| formula | space group | theory | remark | result |
|---|---|---|---|---|
| Gd2SnO5 | Cm | r2SCAN+rVV10 | - | crystal density 7.69 g cm⁻³; E_compound − E_competing phases 60 meV per atom; cohesion energy 6.38 eV atom⁻¹ |
| BaNaP | P63/mmc | DFT-r2SCAN | - | crystal density 3.71 g cm⁻³; E_compound − E_competing phases 53 meV per atom; cohesion energy 3.09 eV atom⁻¹ |
| Mg5SiP2 | C2/c | r2SCAN+rVV10 | - | magnetic moment per atom 0.00 μB/atom |
| RhYS3 | Pnma | r2SCAN+rVV10 | - | crystal density 5.33 g cm⁻³; cohesion energy 5.38 eV atom⁻¹ |
| Cr2Mg2S5 | Cmc21 | r2SCAN+rVV10 | the magnetic order is undecided | magnetic moment per atom 0.67 μB/atom |
| SnZn3Ti2 | P-62m | DFT-r2SCAN | - | highest magnetic moment on any atom 0.77 μ_B; Js 0.23 T; magnitude of the spin polarization at the Fermi level 62 %; lowest energy among non-FM spin configurations, referenced to FM 44 meV per magnetic atom |
| AlMnLaO4 | P1 | r2SCAN+U | - | calculated min. direct gap 0.90 eV |
| AlAg2BO4 | P42/nnm | DFT-r2SCAN | - | magnetic moment per atom 0.00 μB/atom |
| pyrochlore Tc2Bi2O7 (1 1 1) | - | r2SCAN+rVV10 | - | ionisation energy 3.92 eV |
| K2P7I11 | P1 | r2SCAN+rVV10 | - | shear modulus G 4 GPa; elastic modulus 9 GPa |
| Zn3O2S | P21 | r2SCAN+rVV10 | - | calculated min. direct gap 1.37 eV |
| V3ScMn2Mg8LiO15 | Cm | r2SCAN+U | - | crystal density 4.25 g cm⁻³ |
| Ba3O2(O2) | I4/mmm | DFT-r2SCAN | - | crystal density 5.84 g cm⁻³; E_compound − E_competing phases 6 meV per atom; cohesion energy 4.96 eV atom⁻¹ |
| Ta7Si | P4/mmm | DFT-r2SCAN | - | crystal density 15.40 g cm⁻³; E_compound − E_competing phases 29 meV per atom; cohesion energy 7.76 eV atom⁻¹; electronic DOS g(EF) 0.81 per eV per atom |
| ZrGa2NiN4 | P3m1 | DFT-r2SCAN | - | crystal density 6.47 g cm⁻³; E_compound − E_competing phases 71 meV per atom; cohesion energy 5.18 eV atom⁻¹; electronic DOS g(EF) 0.06 per eV per atom |
| Cr2Se3S | Pm | r2SCAN+rVV10 | - | crystal density 5.27 g cm⁻³; E_compound − E_competing phases 76 meV per atom; cohesion energy 3.78 eV atom⁻¹; electronic DOS g(EF) 0.50 per eV per atom |
| VRhInO6 | Pmmn | DFT-r2SCAN | - | magnetic moment per atom 0.00 μB/atom |
| FeNiSr2N2 | P42/mnm | DFT-r2SCAN | - | highest magnetic moment on any atom 2.08 μ_B; Js 0.00 T; magnitude of the spin polarization at the Fermi level 0.00 %; lowest energy among non-FM spin configurations, referenced to FM -7.4 meV per magnetic atom |
| Mo3InF12 (1 0 0) | P21/c | DFT-r2SCAN | - | surface energy γ 0.85 J/m² |
| GdIrO3 | Cmcm | DFT-r2SCAN | - | formation enthalpy -2.22 eV atom⁻¹ |
| NiSi2O6 | P42/mnm | DFT-r2SCAN | - | calculated min. direct gap 0.15 eV |
| Ga2YLaO6 | Pmc21 | DFT-r2SCAN | - | calculated min. direct gap 4.63 eV |
| VCuO3 | Im-3 | r2SCAN+U, harmonic | - | lowest optical phonon frequency at Γ from r2SCAN+U (negative if imaginary) -79 cm^-1; r2SCAN+U maximum zone-center phonon frequency without the nonanalytic correction 631 cm^-1; wavenumber of the softest cell-doubling mode from r²SCAN+U (negative when imaginary) -194 cm^-1; r2SCAN+U most negative phonon frequency (0 if no imaginary modes) -194 cm^-1; maximum phonon frequency ω_max calculated with r²SCAN+U 667 cm^-1 |
| Mg3O2Se | P63/mcm | r2SCAN+rVV10 | - | magnetic moment per atom 0.00 μB/atom |
| NiBaTe2 | Cmcm | DFT-r2SCAN | - | magnetic moment per atom 0.00 μB/atom |
| Mo3LiSe3 | P-3 | r2SCAN+rVV10 | - | formation enthalpy -0.68 eV atom⁻¹ |
| Sn2Ru3Mn3Ge | P-62m | DFT-r2SCAN | - | cell volume per atom 16.0 Å³/atom |
| TiBiO3 | P4mm | r2SCAN+U+rVV10 | - | magnetic moment per atom 0.19 μB/atom |
| IrFeMn2 (0 0 1) | P4/mmm | DFT-r2SCAN | - | surface energy γ 2.43 J/m² |
| AuCuSe | Cmcm | r2SCAN+rVV10 | - | formation enthalpy -0.03 eV atom⁻¹ |
| In2SiSe5 | Pc | r2SCAN+rVV10 | - | cell volume per atom 27.8 Å³/atom |
| ZnMn4O5 | I-4 | r2SCAN+U | - | crystal density 4.68 g cm⁻³; E_compound − E_competing phases 14 meV per atom |